Simulation summary

formula & symmetry & case & theory & calculated band gap E$_{g}$ [eV] \\
\hline
Nb$_{2}$Se & P4/nmm & (001) biaxial strain, ε = +2% & SOGGA & 0.0 \\